DFT results

MnAl2 [P4/mmm]; r²SCAN; max. atomic moment 2.52 μ_B; Js 0.00 T; absolute DOS spin polarization at EF 0.00 %; magnetic energy difference ΔE = E_other − EFM (lowest-energy other order) -27 meV per magnetic atom
Nd8Cr7RuO24 [P-1], (201) surface; r²SCAN+U; E_surf 1.57 J/m²
Zr4CN [C2/m]; r²SCAN; computed Eg 0.00 eV
monoclinic Ag2HgSiTe2Se2 [C2], vanadium on the Si site; r²SCAN+rVV10, against HSE06's band edges; position of the defect's donor level below E_CBM 0.70 eV; EA − EV 0.74 eV; depth ΔE of the deepest defect level from the closer of Ec and Ev 0.31 eV; defect luminescence band maximum 0.51 eV; classical capture barrier 0.34 eV
monoclinic ScTe3 [P2_1/m]; r²SCAN+rVV10; modulus of rigidity 15 GPa; Young's modulus of elasticity 39 GPa
monoclinic Lu7HfW8O32 [C2]; HSE; computed Eg 0.13 eV
monoclinic Cu2CdSiSe3S [Cm]; DD-r²SCANH with spin-orbit coupling; computed Eg 1.74 eV
tetragonal Mg8Hg4CdZn3S16 [I-4m2]; r²SCANh; computed Eg^SOC 2.73 eV; D_calc 4.13 g/cm3; decomposition energy (negative if stable) 29 meV/atom
monoclinic Li3Fe2CrO6 [C2/m]; r²SCAN; bulk modulus B0 133 GPa
La5RuTe4 [C2/m]; r²SCAN; formation enthalpy -1.53 eV per atom
orthorhombic RuSb [Pnma]; GGA-PBEsol; modulus of rigidity 56 GPa; Young's modulus of elasticity 152 GPa
orthorhombic Ba24Sr11ZrO36(100) slab [Pmmm]; r²SCAN; E_surf 0.41 J/m²
tetragonal Pd5CuAs(112) slab [P4/mmm]; the study of adsorption in BEEF-vdW (on RPBE's structures); BEEF-vdW ensemble spread of the H* binding energy 0.11 eV; BEEF-vdW ensemble spread in ΔE_ads(CO) 0.19 eV; BEEF-vdW ensemble uncertainty in the adsorption energy difference between H and CO 0.12 eV
monoclinic Bi3InS6 [P2_1/m]; the study of doping limits (r²SCAN+rVV10, against HSE06's band edges); upper limit of the Fermi level under n-type doping, measured down from the CBM 0.34 eV
orthorhombic Fe5Pt3 [Cmmm]; r²SCAN; magnetic moment 2.06 μB/atom
Nb7Fe6 μ phase; r²SCAN; bulk modulus B0 179 GPa
beta-Ca2SiO4 [P21/c]; r²SCAN+U, at the excited state's structure; energy distance of the 5d state of divalent europium below the bottom of the conduction band 1.11 eV
fluorite-type purple gold; r²SCAN; majority-minus-minority spin polarisation of the current 0.00 %; minimum directional plasma frequency 7.77 eV; largest principal value of the plasma frequency tensor 7.77 eV; product of bulk resistivity and electron mean free path 10.1 10⁻¹⁶ Ω m²; ρλ along the best axis 10.1 10⁻¹⁶ Ω m²; ρλ figure of merit along the least favorable axis 10.1 10⁻¹⁶ Ω m²
monoclinic Zr2TiO6 [P2_1/c]; r²SCAN; cell volume per atom 11.6 Å^3/atom
MgTa2O6 [P42/mnm]; r²SCAN; formation enthalpy -3.15 eV per atom
tetragonal Ti3Si2(211) slab [P4/mbm]; RPBE; N adsorption energy (RPBE) -2.35 eV
hexagonal Sc4InN3(10-12) slab [P6_3/mmc]; r²SCAN+rVV10; electron work function 3.13 eV
Zr4GaC3 [P63/mmc]; r²SCAN; formation enthalpy -0.94 eV per atom
triclinic Ta7Nb8PbC16 [P-1]; r²SCAN; cell volume per atom 11.5 Å^3/atom